DFT results

| crystal | system | theory | remark | isotropic part of the 73Ge hyperfine tensor at the atom with the largest spin, charge state 0 [MHz] |
|---|---|---|---|---|
| H interstitial close to the Ge(001)/GeO2 interface | 5.0 Å into the amorphous GeO2 from interface 1, bonded to 1 O at charge +1, bonded to 1 O at charge -1 | HSE06 hybrid DFT | one site in one model; the H stays a proton, with its electrons on the stack's own atoms; this method missed its lab check | -856.4 |